Computed values

Q: What does r2SCAN give for Sc$_2$MgN (space group R$\bar{3}$m)?
A: The near-Fermi-level density of states (DOS, window half-width ≈ 0.2 eV) is 0.645 states/eV per atom, the mean magnitude of the group velocity on the Fermi surface is 2.717 10⁵ m/s, the intraband plasma frequency ω$_p$ (isotropic average) is 3.056 eV, the free-carrier plasma energy in the ab plane is 3.433 eV, the ω$_p$ ∥ c is 2.109 eV and the direction-averaged ρλ is 16.85 10⁻¹⁶ Ω m².

Task: estimate the PET-MAD-S 1.6 (machine-learned potential) result for PbNa$_2$GeSe$_4$ (space group Cm).
Answer: cell volume per atom 26 Å3/atom

Q: What does PET-MAD-S 1.6 (machine-learned potential) give for Zn$_5$Ca$_3$O$_8$ (space group P3m1)?
A: The elastic stiffness constant C$_{44}$ is 11.77 GPa, the isotropic Poisson ratio (VRH) is 0.412, the longitudinal sound speed in the polycrystalline material is 5.646 km/s, the polycrystalline transverse sound velocity is 2.182 km/s and the elastic-constant Debye temperature T$_D$ is 307.1 K.

Task: estimate the optB88-vdW result for Au4Si (space group I-42m) (-4.5% uniaxial strain along [110]).
Answer: cell volume per atom 18 Å3/atom

Task: estimate the PBEsol result for BaSrPt (space group I4mm) (remark: without LO-TO splitting).
Answer: maximum zone-center phonon frequency (no LO-TO splitting) 133 cm^-1

Task: estimate the LDA result for Ga3Al4P7 (space group R3m) (remark: doubtful: it includes the strain energy of another functional's geometry).
Answer: formation energy per atom -0.5 eV atom⁻¹

Q: What does OFR2 give for AlTi$_2$C (space group R3m)?
A: The cell volume per atom is 14 Å3/atom.

Q: What does RPA@r2SCAN give for KLi2P (space group R3m)?
A: The formation energy per atom is -0.6 eV atom⁻¹.

Task: estimate the MACE-MPA-0 (machine-learned potential) result for Na$_2$CsSb (space group R3m) (remark: without LO-TO splitting).
Answer: maximum zone-center phonon frequency (no LO-TO splitting) 176 cm^-1

Q: What does PET-MAD-S 1.6 (machine-learned potential) give for ZnPb$_4$S$_2$Te$_3$ (space group R3m)?
A: The formation energy per atom is -0.4 eV atom⁻¹.

Q: What does PBEsol give for PtMn$_2$Ge (space group P4/mmm) (-1.2% uniaxial strain along [100]) (remark: without LO-TO splitting)?
A: The maximum zone-center phonon frequency (no LO-TO splitting) is 274 cm^-1.

Task: estimate the r2SCAN result for Ba2SrMn2O8 (space group R-3m) (+1.5% biaxial strain in the (0001) plane, other dimensions held).
Answer: minimum optical phonon frequency ω$_{min}$ at the Γ point (imaginary modes negative) -53.03 cm^-1

Q: What does LDA give for MoNbCN (space group R3m) (at 5 GPa)?
A: The near-Fermi-level density of states (DOS, window half-width ≈ 0.2 eV) is 0.421 states/eV per atom and the mean magnitude of the group velocity on the Fermi surface is 5.099 10⁵ m/s.

Q: What does HSE06 give for GePb$_2$Si$_2$C$_4$Sn (space group P1) (-1% uniaxial strain along [001]) (remark: without LO-TO splitting)?
A: The maximum zone-center phonon frequency (no LO-TO splitting) is 756 cm^-1.

Q: What does HSE06 give for TaIr7 (space group Fm-3m)?
A: The near-Fermi-level density of states (DOS, window half-width ≈ 0.2 eV) is 0.626 states/eV per atom, the isotropic shear modulus μ (Hill approximation) is 252.1 GPa, the Young's modulus E in the Hill approximation is 618.4 GPa, the elastic stiffness constant C$_{11}$ is 629.6 GPa, the elastic stiffness constant C$_{12}$ is 250.0 GPa and the elastic stiffness constant C$_{44}$ is 304.9 GPa.

Q: What does LDA give for ZnCd$_2$PbSe$_4$ (space group Pm) (-2.4% biaxial strain in the (001) plane)?
A: The computed bandgap is 0.7 eV.

Task: estimate the HSE06 result for Al$_5$InP$_3$Sb$_3$ (space group P3m1).
Answer: polycrystalline transverse sound velocity 3.103 km/s and elastic-constant Debye temperature T$_D$ 349.1 K

Task: estimate the HSE06 result for V$_2$WC$_3$ (space group Amm2).
Answer: total magnetic moment per atom 0.3 μ_B/atom

When unstrained BP (F-43m) is measured, the band gap is 2.0 eV (298 K).
Q: What does HSE06 give for cubic boron monophosphide (-1% uniaxial strain along [110])?
A: The computed bandgap is 1.9 eV.

Q: What does PET-OMat-S (machine-learned potential) give for B$_3$As$_2$Sb (space group P3m1) (-2.25% biaxial strain in the (10-10) plane)?
A: The strain energy E$_s$ is 14.33 meV per atom and the direction-averaged in-plane stress σ$_{ip}$ (positive for tension) is -6.841 GPa.

Q: What does optB86b-vdW give for SnInCu (space group P4$_2$/mmc)?
A: The formation energy per atom is 0.0 eV atom⁻¹.

Q: What does HSE06 give for Ta2Co (space group I4/mcm) (-3% biaxial strain in the (001) plane)?
A: The minimum optical phonon frequency ω$_{min}$ at the Γ point (imaginary modes negative) is 109.5 cm^-1.

Q: What does PBEsol give for CdAgCuSiS$_2$Te$_2$ (space group C2)?
A: The formation energy per atom is -0.3 eV atom⁻¹.

Q: What does HSE06 give for AgZn2Ga (space group R3m) (+1.12% shear strain between [1-100] and [11-20])?
A: The near-Fermi-level density of states (DOS, window half-width ≈ 0.2 eV) is 0.267 states/eV per atom, the mean magnitude of the group velocity on the Fermi surface is 10.29 10⁵ m/s, the strain energy E$_s$ is 0.149 meV per atom and the shear stress τ is 0.266 GPa.